DFT results

Q: What does r2SCAN give for InAlO3 (R-3)?
A: The energy of formation is -2.57 eV per atom.

Task: estimate the PBEsol result for orthorhombic CrNb2CN2 (Imm2).
Answer: energy of formation -0.80 eV per atom

Q: What does vdW-DF-C09 give for rhombohedral ordered ZnS0.8Se0.2 (R3m)?
A: The energy of formation is -0.84 eV per atom.

Q: What does PBE+D3(BJ) give for trigonal Al2GaNAs2 (P3m1) (remark: doubtful: it includes the strain energy of another functional's geometry)?
A: The energy of formation is -0.24 eV per atom.